First-principles data

amorphous In2O3, In atom (neighbours O at 2.16, 2.18, 2.19, 2.25, 2.29 and 2.46 Å; H at 2.11 Å; nearest metal In at 3.15 Å; 2.11 Å from the defect) at interstitial H (charge -1; as H on metal; nearest metals In at 2.1 Å, In at 2.2 Å, In at 2.4 Å, In at 2.5 Å and In at 3.2 Å) | LAK ΔSCF on r2SCAN geometries (remark: not checked against measurements; a learned potential made the glass; usually not the lowest form at this charge; includes a lasting rearrangement of the glass; without the cell's charged background, about 0.2 eV higher per unit of positive charge) | core-level In 3d binding-energy shift (relative to its element's mean in the defect-free film) 0.19 eV
a-Si3N4 carrying 4.3 F and 4.3 NH per square nanometre, surface N atom (bonded to N and 2 Si; 3.3 Å below the adsorbate-free surface's top heavy atom) beside adsorbed atomic O, 0.86 nm⁻² coverage | r2SCAN on r2SCAN+rVV10 geometries (remark: one small patch, and a learned potential made the glass; the surface is metastable, as it has a lower form; a bond of the surface opens) | Bader charge of N (ground state) -1.52 e | Bader charge of N (with the core hole, counting its charge) -1.21 e
TiO2 (anatase, 16 f.u.) with V on 1 of the Ti sites and N on 1 of the O sites, lowest-energy configuration found, zero stress, space group Pm, axes of the ideal anatase cell with a ≤ b | r2SCAN+rVV10 (remark: not checked against measurements) | lattice constant a 3.765 Å | lattice constant b 3.797 Å | lattice constant c 9.476 Å | volume per formula unit 33.87 Å³ | largest deviation of a cell angle from 90° 0.2 degrees
indium zinc oxide (amorphous, 1 In per 5 Zn), O atom (bonded to 4 Zn; 3.46 Å from the defect) at an O vacancy holding one H (charge -1; as H on metal; the missing O was bonded to 2 In and 1 Zn; nearest metals In at 1.7 Å, Zn at 1.8 Å, In at 2.6 Å, Zn at 2.8 Å and In at 3.0 Å) | LAK on r2SCAN geometries (remark: such values missed their lab check; a learned potential made the glass; it may ionize in a larger cell; metals trap two of the electrons, and in HSE06 such forms are almost never as stable as charge +1) | quadrupole coupling C_Q of ¹⁷O -2.61 MHz
wurtzite GaN [P63mc], Mn on Ga's site next to interstitial F, charge 0, spin 3/2, about Cs symmetry, nucleus: F with 1 Mn at 1.82 Å and 2 Ga at 2.04 Å, part of the defect, 1.82 Å from the atom with the most spin | DFT-HSE06 (remark: in a test radical the isotropic part was over 25% off the all-electron value) | principal ¹⁹F hyperfine value (smallest in size) -7.02 MHz | principal ¹⁹F hyperfine value (middle in size) 19.7 MHz | principal ¹⁹F hyperfine value (largest in size) 30.4 MHz | core-polarization part of the isotropic ¹⁹F hyperfine coupling 7.14 MHz
a C vacancy near the interface of Al2O3 on 4H-SiC(0001), 1.4 Å into the 4H-SiC from interface 1, the Si face, (0001), of 4H-SiC against Al2O3, at a site bonded to 4 Si | DFT-HSE06 (remark: one site in one model; the defect moves or rebonds away from this site; not converged with the cell's size; this method missed its lab check) | effective correlation energy U (charge +3) -0.13 eV | effective correlation energy U (charge +2) 1.92 eV
(001)-oriented anatase TiO2 after surface hydroxylation (4.7 × 10¹⁴ terminal OH groups/cm²), surface Ti atom (bonded to 5 O, and to O of the adsorbate; 1.5 Å below the adsorbate-free surface's top heavy atom) beside intact adsorbed BuPO3H2, 0.78 nm⁻² coverage | r2SCAN ΔSCF on r2SCAN+rVV10 geometries (remark: its lab check passed, but had no case like this; the real surface's full reconstruction is left out; less sure for a transition metal in a compound) | core-level Ti 2p3/2 binding-energy shift (relative to the substrate's own line) 0.14 eV | initial-state part of the Ti 2p3/2 shift (relative to the substrate's own line) 0.03 eV | final-state (screening) part of the Ti 2p3/2 shift (relative to the substrate's own line) 0.11 eV
polar o-phase (Pca21) Hf0.5Zr0.5O2 (111) layer between two grounded Ir (111) contacts, 6 cation planes thick, ordered alloy, fcc Ir strained to fit the film, abrupt single-domain model, polarization counted from cubic fluorite, with 1 O removed for each outermost cation at its top interface, polarized away from the top interface | r2SCAN+rVV10 (remark: the same calculation in HSE06 missed its lab check) | electron barrier (interface that the polarization points away from) 1.62 eV | electron barrier (interface that the polarization points toward) 2.19 eV | hole barrier (interface that the polarization points away from) 2.96 eV | hole barrier (interface that the polarization points toward) 2.39 eV
the reaction CH3CH2OH* → CH3CH2O* + H* on Ru(0001) precovered with 3.1 Me-amd per nm², 1.59 nm² cell, Me-amd: N,N'-dimethylacetamidinate | RPBE//rev-vdW-DF2 (remark: it binds differently on the clean surface; the clean surface's cell may differ in width) | energy of the transition state less that on the clean surface, both relative to the gas 1.10 eV
N on O's site near the interface of SiO2 on Si(001), distance to interface 2 = 0.5 Å, in a-SiO2, Si coordination number 2 | DFT-HSE06 (remark: one site in one model) | net spin moment (charge state +1) 0.00 μB | length of the N atom's shortest bond, to Si (charge state +1) 1.791 Å | intrinsic atomic orbital (IAO) charge of the N atom (charge state +1) -1.05 e
indium zinc oxide (amorphous, 1 In per 1 Zn), O atom (bonded to 1 In and 3 Zn; 3.57 Å from the defect) at interstitial H (charge -1; as a hydroxyl; nearest metals Zn at 2.5 Å, In at 2.6 Å, In at 2.8 Å, Zn at 2.8 Å and In at 3.5 Å) | LAK on r2SCAN geometries (remark: such values missed their lab check; a learned potential made the glass; it may ionize in a larger cell; metals trap two of the electrons, and in HSE06 such forms are almost never as stable as charge +1; includes a lasting rearrangement of the glass) | quadrupole coupling C_Q of ¹⁷O -2.80 MHz
α-alumina [R-3c, #167], Pt interstitial defect, total spin moment of 0 μB in the +2 charge state and 1 μB in the +1 charge state | HSE06 + one-dimensional multiphonon theory (remark: other routes probably dominate; such values missed their lab check badly, and real capture can be far faster) | direct multiphonon capture cross-section at 300 K (electron capture at charge +2) 2.9e-23 cm² | direct multiphonon capture cross-section at 150 K (electron capture at charge +2) 8.1e-24 cm² | direct multiphonon capture cross-section at 450 K (electron capture at charge +2) 1.4e-22 cm² | direct multiphonon capture coefficient at 300 K (electron capture at charge +2) 5.4e-16 cm³/s | activation energy of the capture cross-section near 300 K (electron capture at charge +2) 0.08 eV | direct multiphonon capture cross-section at 300 K (hole capture at charge +1) 1.1e-24 cm²
amorphous SiCN:H with a hydrogen content of 21 at.% (simulation cell Si46N32C26H28), reaction Si-H + HCl → Si-Cl + H2 of one molecule with one Si-H bond, one representative site: d(Si–H) = 1.49 Å, attacked Si neighbors 1 H + 1 N + 2 C, leaving H neighbors 1 Si | PBE0-D3(BJ) on r2SCAN+rVV10 geometries (remark: the same calculation in r2SCAN+rVV10 missed its lab check on reaction energies; the glass is a bond-switching model; other bonds change too; this glass's gap and easiest reactions may be those of defects) | reaction energy (from the free gas and the empty glass, with the by-product removed to the gas, negative if favourable) -0.96 eV
ScF3 (100) facet at its site of sixfold coordination, reaction Sc* + F* + H(Me2amd)(g) → Sc(Me2amd)* + HF(g) (Me2amd = N,N'-dimethylacetamidinate) at a top Sc atom (originally bonded to 6 F), 1.62 nm² surface cell | rev-vdW-DF2//r2SCAN+rVV10 (remark: not checked against measurements) | reaction energy of the ligand's uptake -0.08 eV
SiH4(ads) on Ir(111) at a preadsorbed hfac coverage of 1.9 nm⁻², 1.61 nm² cell, hfac: hexafluoroacetylacetonate | rev-vdW-DF2 (remark: this method missed its lab check on clean surfaces; it may split as it lands) | adsorption energy (negative if bound) -0.28 eV
distorted, bare (100) slab of cubic TaN, surface Ta atom (bonded to 5 N, and to 2 N of the adsorbate; 0.5 Å below the adsorbate-free surface's top heavy atom) beside intact adsorbed N2, 0.65 nm⁻² coverage | r2SCAN on r2SCAN+rVV10 geometries (remark: the thin slab distorts; the surface is metastable, as it has a lower form) | Bader charge of Ta (ground state) 1.93 e | Bader charge of Ta (with the core hole, counting its charge) 1.47 e
O interstitial near the amorphous Al2O3/amorphous In3GaZn2O8 interface, 2.3 Å deep into amorphous Al2O3 (interface 1), Q = +2 bonded to 2 O, Q = -2 bonded to 1 Al + 1 In + 1 Zn | DFT-HSE06 (remark: one site in one model; the defect moves or rebonds away from this site) | net spin moment (charge state 0) 0.00 μB | length of the O atom's shortest bond, to Al (charge state 0) 1.814 Å | intrinsic atomic orbital (IAO) charge of the O atom (charge state 0) -0.83 e
the reaction Ru(dmbd)(CO)3* → Ru(CO)3* + dmbd* on Al-terminated RuAl(100) precovered with 14.9 Al per nm², 1.61 nm² cell, dmbd: 2,3-dimethylbutadiene | RPBE//rev-vdW-DF2 (remark: the barrier may be far too high, as the path may not begin at the reactant's lowest pose; the layer is metastable; only an estimate, as no saddle converged; the clean surface's value is doubtful; further bonds break past the saddle; it binds differently on the clean surface) | energy of the transition state less that on the clean surface, both relative to the gas 0.58 eV
amorphous In-Ga-Zn oxide (In:Ga:Zn = 3:2:1), O atom (bonded to 2 In and 1 Ga; 2.62 Å from the defect) at interstitial H (charge -1; as a hydroxyl; nearest metals In at 2.6 Å, In at 2.6 Å, Ga at 2.7 Å, In at 2.7 Å and Ga at 3.0 Å) | HSE06 on r2SCAN geometries (remark: such values missed their lab check; a learned potential made the glass; it may ionize in a larger cell; metals trap two of the electrons, and in HSE06 such forms are almost never as stable as charge +1) | quadrupole coupling C_Q of ¹⁷O 5.98 MHz
dissociation of adsorbed CH3CH2I into adsorbed CH3CHI and H on O-precovered Mo(110) (10.7 O atoms per nm²), surface cell area 1.12 nm² | harmonic transition-state theory on RPBE//rev-vdW-DF2 (remark: the layer has a lower arrangement that the search missed; the layer rearranges into a higher form than its reference, and a lower one may exist; any barrier to entering the layer is left out; further bonds break past the saddle) | log10 of the reaction probability per collision from the gas (300 °C, if the layer doesn't block it) -14.8
the gas-phase ligand exchange Sc(N(CH3)2)3 + BH3 → ScH(N(CH3)2)2 + BH2N(CH3)2 | ωB97X-D3(BJ) | Sc-N distance (reacting bond in the first reactant) 2.00 Å | Sc-N Mayer bond order (reacting bond in the first reactant) 0.88 | Hirshfeld charge on the Sc in the first reactant 0.68 e | B-H distance (reacting bond in the second reactant) 1.20 Å | B-H Mayer bond order (reacting bond in the second reactant) 0.98 | Hirshfeld charge on the B in the second reactant 0.18 e
Mo adsorbed on free-standing single-layer MoSi2N4 | r2SCAN+rVV10 | most stable charge with Fermi level in mid gap 0.00 e
cubic diamond (carbon), O at a substitutional site complexed with Sn at a substitutional site, charge +1, spin 1/2, about Cs symmetry, nucleus: C with 4 C at 1.53 to 1.54 Å, 3.7 Å from the atom with the most spin, mean of 2 alike | DFT-HSE06 | principal ¹³C hyperfine value (smallest in size) 9.34 MHz | principal ¹³C hyperfine value (middle in size) 9.51 MHz | principal ¹³C hyperfine value (largest in size) 14.2 MHz | core-polarization part of the isotropic ¹³C hyperfine coupling -1.08 MHz
clean InN(10-10), reaction PH3(g) → PH2* + H* (dissociative adsorption; PH2 goes to the N atom and H to the In atom) at two bonded surface atoms (bare In and bare N), 1.61 nm² cell | transition-state theory on RPBE//r2SCAN+rVV10 (remark: r2SCAN+rVV10 missed its lab check on barriers) | log10 of the rate of crossing the barrier in s⁻¹ (from the gas at 1 Torr, per free site, 400 °C) 0.0 | log10 of the rate of crossing the barrier in s⁻¹ (from the gas at 1 Torr, per free site, 550 °C) 0.3 | log10 of the rate of crossing the barrier in s⁻¹ (from the gas at 1 Torr, per free site, 700 °C) 0.6 | log10 of the rate constant of crossing the barrier in s⁻¹ (from the adsorbed state, 400 °C) 6.3 | log10 of the rate constant of crossing the barrier in s⁻¹ (from the adsorbed state, 550 °C) 7.3 | log10 of the rate constant of crossing the barrier in s⁻¹ (from the adsorbed state, 700 °C) 8.0
silica [P4_2/mnm, #136], cleavage on the (100) plane, rutile structure, cleaved between atomic layers 0.47 Å apart, both surfaces O-terminated | DFT-r2SCAN (remark: not checked against measurements) | relaxed work of separation (both faces together, in the 1×1 cell) 2.66 J/m² | rigid work of separation (both faces together, unrelaxed) 4.80 J/m² | peak traction (in rigid separation) 43.5 GPa | opening at the peak traction 0.45 Å | rigid work of separation per broken bond 1.67 eV
amorphous In-Ga-Zn oxide (In:Ga:Zn = 2:1:2), hydroxyl's O at interstitial H (charge +1) | r2SCAN with half a core hole (remark: such values missed their lab check; a learned potential made the glass; some sites aren't minima in HSE06; some sites include a lasting rearrangement of the glass) | shift of the onset of the O K-edge absorption (relative to the same atom without the defect, mean over 28 sites) 1.97 eV | shift of the onset of the O K-edge absorption (relative to the same atom without the defect, lowest of 28 sites) 1.30 eV | shift of the onset of the O K-edge absorption (relative to the same atom without the defect, highest of 28 sites) 2.91 eV | scatter (1σ) of the shift of the onset of the O K-edge absorption (over 28 sites) 0.47 eV | shift of the onset of the O K-edge absorption (relative to the same atom without the defect, mean over the 4 sites where it's bonded to 2 In) 1.99 eV | shift of the onset of the O K-edge absorption (relative to the same atom without the defect, mean over the 3 sites where it's bonded to 2 In and 1 Ga) 1.78 eV
clean Ge(001)-2×1, reaction Bi (second layer) + Ge (top layer) → Bi (top layer) + Ge (second layer) (direct exchange between the top two layers; the two bonded atoms swap places directly, with no adatom or vacancy to help), 2.56 nm² cell | r2SCAN+rVV10 (remark: not checked against measurements) | reaction energy -1.02 eV
cristobalite-like germanium diselenide [I-42d, #122], Fe interstitial defect, atoms exchanged with reservoirs of the pure elements | r2SCAN+rVV10 with HSE06 band edges (remark: a lower state may be missing; not checked against measurements) | formation energy with Fermi level in mid gap 0.68 eV | most stable charge with Fermi level in mid gap 1 e
gallium zinc oxide (amorphous, 1 Ga per 2 Zn), Zn atom (bonded to 4 O; 3.80 Å from the defect) at an O vacancy (charge 0; the missing O was bonded to 1 Ga and 2 Zn; nearest metals Zn at 1.3 Å, Ga at 1.6 Å, Zn at 1.7 Å, Zn at 3.4 Å and Ga at 3.5 Å) | DFT-r2SCAN (remark: not checked against measurements; a learned potential made the glass; with the core hole its sign may differ) | initial-state Zn 1s binding-energy shift (relative to its element's mean in the defect-free film) -0.30 eV | initial-state Zn 1s binding-energy shift (relative to the same atom without the defect) -0.10 eV
aqueous HF attack breaking the Si-O bond at Si(CH3)2-O in the low-κ organosilicate ring model Si(CH3)2O(SiH2O), microsolvated by 3 extra waters, 1 mol/L etchant, associative route | ωB97M-V/C-PCM//B3LYP-D4 (remark: this method missed its lab check; a structure keeps a stray imaginary mode) | Gibbs energy of the first transition state relative to the separated reactants (Si-F forms and H transfer, 25 °C) 41.1 kJ/mol | Gibbs energy of the intermediate relative to the separated reactants (adduct, 25 °C) 37.3 kJ/mol | Gibbs energy of the second transition state relative to the separated reactants (Si-O breaks, 25 °C) 48.7 kJ/mol
hafnium carbide [Fm-3m, #225], dissolved Au, chemical potentials bounded by the elemental phases or spontaneous vacancy formation, competing compounds not considered | DFT-r2SCAN (remark: this method missed its lab check) | equilibrium activation energy of diffusion by C vacancies, from its most stable site (Hf-rich) 3.90 eV | equilibrium activation energy of diffusion by C vacancies, from its most stable site (C-rich) 5.35 eV
iridium oxide [P4_2/mnm, #136], Cl trapped at a vacancy of O, Cl with 3 Ir and 5 O neighbors | DFT-r2SCAN | shortest Cl-Ir distance 2.15 Å | shortest Cl-O distance 2.56 Å | distance of Cl from the nearest ideal O site (a vacated one) 0.31 Å